| Compound | System | Method | Remark | Barrier to reaction from the molecule's energetically most favourable state beside the bond [eV] |
|---|---|---|---|---|
| amorphous SiO2 with one OH group to six Si (modelled as Si36O75H6) | reaction Si-O + HCl → Si-Cl + H-O of one molecule with one Si-O bond, at one 1.64 Å bond picked as typical, with the attacked Si bonded to 4 O, and the leaving O to 2 Si at an angle of 132° to the bond | rev-vdW-DF2 on r²SCAN+rVV10 geometries | barely checked against measurements; the glass is a bond-switching model; probably about 0.2 eV too low, to judge by coupled cluster on molecules; the highest of 2 saddles | 1.94 |